Calculated properties

Y4Pd15Bi [#123] by r2SCAN -> magnetic moment 0.00 μB per atom